DFT results

According to PBEsol on HSE06 geometries, the Oᵢ–C_Si center in β-silicon nitride [P6₃/m, hexagonal] (charge -1, spin 1/2, about C1 symmetry, nucleus: C with 1 O at 1.22 Å and 2 N at 1.42 to 1.43 Å, part of the defect, 3.2 Å from the atom with the most spin) (remark: this charge is never the stable one) has an isotropic ¹³C hyperfine coupling a of -0.22 MHz, an axial ¹³C hyperfine coupling b (A∥ = a + 2b) of 0.35 MHz and a net spin on the atom (in its Voronoi cell) of 0.000 electrons. At the PBE0-D3(BJ) level, the gas-phase reaction Sn(NMe2)2 → SnH(NMe2) + MeN=CH2 (remark: not checked against measurements) shows an activation enthalpy at 298 K (one step) of 138.2 kJ/mol and an activation entropy at 298 K and 1 bar (one step) of 7 J/(mol K). According to scalar-relativistic PBE0, a single gas-phase pair of neutral Li and Zn atoms (zero of energy at infinitely separated atoms, lowest electronic state obtained) (remark: not checked against measurements) has an interaction energy (1.3 Å apart) of 7.111 eV, an interaction energy (1.4 Å apart) of 5.258 eV, an interaction energy (1.5 Å apart) of 3.900 eV, an interaction energy (1.6 Å apart) of 2.898 eV, an interaction energy (1.8 Å apart) of 1.627 eV and an interaction energy (2 Å apart) of 0.766 eV. At the PBE0-D3(BJ) level, the gas-phase reaction GeH3(iBu) → GeH4 + Me2C=CH2 (remark: not checked against measurements) shows a reaction enthalpy at 298 K of 97.9 kJ/mol and a reaction entropy at 298 K and 1 bar of 135 J/(mol K). At the harmonic transition-state theory on r²SCAN+rVV10//rev-vdW-DF2 level, the reaction Ru(C2H5)Cp(CO)2* → RuCp(CO)2* + C2H5* on Ru(10-11) (remark: the same calculation in rev-vdW-DF2 missed its lab check on barriers; further bonds break past the saddle) shows a log10 of the forward rate constant in s⁻¹ (200 °C) of 6.5, a log10 of the forward rate constant in s⁻¹ (300 °C) of 7.8, a log10 of the forward rate constant in s⁻¹ (400 °C) of 8.7, a log10 of the backward rate constant in s⁻¹ (300 °C, per site at unit coverages) of -7.6 and a log10 of the reaction probability per collision from the gas (300 °C) of 0.0. At the r²SCAN+rVV10//rev-vdW-DF2 level, the reaction Mo(PhMe)2(g) + 28 N2O(g) → Mo(s) + 14 CO2(g) + 8 H2(g) + 28 N2(g) (remark: this method missed its lab check, putting depositions too far uphill) shows an electronic reaction energy of -65.67 eV, a reaction free energy with each gas at 1 bar (200 °C) of -82.46 eV, a reaction free energy with each gas at 1 bar (300 °C) of -85.41 eV and a reaction free energy with each gas at 1 bar (400 °C) of -88.44 eV. At the DFT-r2SCAN level, C_Ge in Ge (germanium) (at the measured lattice, charge 0, atom: Ge with 1 C at 2.10 Å and 3 Ge at 2.50 Å, 2.1 Å from the defect) shows a Bader charge of Ge (ground state) of 0.33 e and a change in the Bader charge of Ge (from the perfect crystal) of 0.33 e. According to r²SCAN-D4//ωB97X-D3(BJ), the gas-phase dissociative electron attachment e⁻ + InMe2F → InMeF + CH3⁻ (remark: not checked against measurements) has a thermochemical threshold energy at 0 K of 2.50 eV. According to transition-state theory on rev-vdW-DF2//r²SCAN+rVV10, bis(cyclopentadienyl)dihydridomolybdenum adsorbed on a full inhibitor layer of butanethiol (bound by BuSH → C4H9S* + ½ H2; 5.6 per nm²), less one molecule per cell, on TiN(100) (clean surface) (1.78 nm² supercell, gas pressure 10 Pa) (remark: not checked against measurements; the reference layer relaxed to a lower form; with estimated vibrations) has a log10 of the equilibrium fractional coverage by the intact molecule, ignoring reactions (250 °C) of -9.6. At the r²SCAN with HSE06 band edges level, Cuᵢ in rutile titanium dioxide (remark: a lower state may be missing; such peaks were too low in GaN) shows an emission peak if radiative (hole capture at charge +1) of 1.17 eV. At the rev-vdW-DF2 on r²SCAN+rVV10 geometries level, one N2 molecule in hydrogenated amorphous silicon, with 10% H (modelled as H12Si108) (at one cell's bottleneck, in a ring of 11 Si atoms, centred 1.91 Å from the nearest atom of the undisturbed glass, closest contact N to H 2.22 Å) (remark: not checked against measurements; a learned potential made the glass; bonds of the glass change; for the intact gas, which may also react with the glass; the gas is partly an ion, which semilocal DFT favours) shows a barrier to permeation (highest point of the easiest path through the glass, relative to the free gas) of 3.34 eV and a barrier to diffusion (highest point of the easiest path through the glass, relative to the lowest site) of 3.61 eV. At the LAK on r²SCAN geometries level, an O atom (bonded to 1 In, 1 Ga and 2 Zn; 3.87 Å from the defect) at an O vacancy (charge 0; the missing O was bonded to 1 In, 1 Ga and 2 Zn; nearest metals Zn at 1.8 Å, Ga at 2.1 Å, In at 2.5 Å, Zn at 2.6 Å and Zn at 2.9 Å) in amorphous InGaZnO_x (In/Ga/Zn molar ratio 1/1/2) (remark: such values missed their lab check; a learned potential made the glass) shows a quadrupole coupling C_Q of ¹⁷O of -1.73 MHz. According to r²SCAN-D4//ωB97X-D3(BJ), the gas-phase dissociative electron attachment e⁻ + Ru(acac)2(CO) → Ru(acac)2⁻ + CO (acac: acetylacetonato) (remark: not checked against measurements) has a thermochemical threshold energy at 0 K of 0.90 eV. According to r²SCAN+rVV10, the reaction HfBr3* + F* + SiBr4(g) → HfBr4* + SiFBr3(g) at a top Hf atom (originally bonded to 6 F) on amorphous HfF4 (1.39 nm² cell) (remark: not checked against measurements; a state may be metastable; one site of one small amorphous model) has a reaction energy of the ligand's uptake of 0.36 eV. According to ωB97X-D3(BJ), gaseous TiBr4 (name: titanium tetrabromide) has a Hirshfeld charge on the Ti atom of 0.30 e and a Hirshfeld charge on each Br atom of -0.08 e. At the r²SCAN+rVV10 level, the etch step (*O)2Si(CH3)2 + HF(g) + NH3(g) → (*O)2SiF(CH3) + CH4(g) + NH3(g) (HF replacing CH3, with NH3 as the proton's relay) on a-SiO₂ with 4.1 Si-CH₃ groups/nm² (cleavage of the 1.84 Å bond of the Si initially coordinated by O at 1.64 and 1.65 Å and C at 1.84 and 1.85 Å, cell area 1.45 nm²) (remark: may include the release of crowding strain; one patch of a glass that a learned potential made; one site of one small amorphous model) shows a length of the new Si-F bond in the product of 1.60 Å.